Simulation summary

| Formula | Symmetry | Theory | ion-clamped dielectric constant (r²SCAN) |
|---|---|---|---|
| pyroxene-type BiGaO3 | - | r²SCAN | 4.77 |
| SrPb2O3 | Pnma | r²SCAN | 4.94 |